DFT results

## Sc₆SnSe₅ [No. 12], tantalum dopant on a scandium site (TaSc) (site 1 of 2), substitution level 1/24
HSEsol results
DOS within ~0.4 eV of E_F: 0.401 states/eV per atom

## Hf₃FeRh₂ [No. 123]
r²SCAN results
DOS within ~0.4 eV of E_F: 0.651 states/eV per atom
spin polarisation near the Fermi level: 14.38 %
maximum site-projected spin moment: 1.676 μ_B

## Ba₂Au₃Zn₄Ge [No. 115], silver dopant on a gold site (AgAu) (5-fold site), 6.67% Ag doping
BEEF-vdW results
DOS within ~0.4 eV of E_F: 0.487 states/eV per atom

## TiTe5 [Cmcm]
MGGAC results
remark: doubtful
DOS within ~0.4 eV of E_F: 0.239 states/eV per atom